DFT results

formula & space group & case & theory & result \\
\hline
cubic Ga$_3$Ir$_2$O$_{12}$Y$_3$ & #230 & - & r2SCAN & calculated E$_g$ 1.97 eV \\
orthorhombic Br$_6$CsIn$_3$ & #58 & - & HSE06 & calculated E$_g$ 2.31 eV \\
Ta4Ga2C3 & P-3m1 & (01-13) surface & r2SCAN & γ$_{surf}$ 1.64 J m-2 \\
orthorhombic Sc$_2$Se$_2$Te(011) & #71 & - & r2SCAN+rVV10 & E$_{vac}$ − E$_{VBM}$ 5.75 eV \\
tetragonal FGa$_2$S$_6$Sr$_2$Y & #113 & - & r2SCAN+rVV10 & calculated E$_g$ 3.14 eV \\
tetragonal Cu$_3$NiScTi$_2$W$_2$ & #107 & - & r2SCAN & ρ 9.70 g/cm^3; formation energy with respect to competing phases 48 meV atom⁻¹; cohesion energy 5.24 eV per atom; total DOS at the Fermi energy 0.58 per eV per atom \\
orthorhombic calcium bismuth titanate & - & elements: metals & r2SCAN & lowest energy change on exchanging the positions of two dissimilar atoms 0.18 eV \\
beta-copper(I) iodide(01$\bar{1}$3) & #164 & - & r2SCAN+D4 & γ$_{surf}$ 0.18 J m-2 \\
tetragonal ordered In$_{0.25}$Ga$_{0.75}$Te & #97 & - & PBEsol & elastic shear modulus 20 GPa; elastic modulus (E) 49 GPa \\
orthorhombic SeTeW & #62 & - & HSE06 & calculated lowest direct bandgap 1.50 eV; calculated band gap with SOC 1.17 eV \\
monoclinic PbRaS$_2$ & #14 & - & HSE06 & calculated lowest direct bandgap 2.49 eV \\
monoclinic Ag$_9$Mg$_5$ & #8 & - & r2SCAN & mean atomic volume 17.7 Å^3/atom \\
triclinic nickel nitrate (Ni(NO$_3$)$_2$) & #2 & (101) surface & r2SCAN+U+rVV10 & γ$_{surf}$ 0.31 J m-2 \\
orthorhombic Al$_2$MgN$_4$Si & #31 & - & HSE06 & calculated E$_g$ 5.69 eV \\
ZnGa2SiN4 & Pmn21 & - & r2SCAN & ρ 5.55 g/cm^3; formation energy with respect to competing phases 1 meV atom⁻¹; cohesion energy 4.68 eV per atom \\
tetragonal Cs$_2$N$_4$TaV & #82 & - & r2SCAN+rVV10 & ρ 5.89 g/cm^3; formation energy with respect to competing phases 12 meV atom⁻¹; cohesion energy 5.32 eV per atom \\